compound	symmetry	method	valence-band spin-splitting energy [meV]	linear spin-splitting coefficient for holes [eV Å]	conduction-band spin splitting Δ_c [meV]	linear spin-splitting coefficient of the conduction band [eV Å]
BeAl2Po4	No. 82	r²SCAN+SOC	16	0.97	19	1.1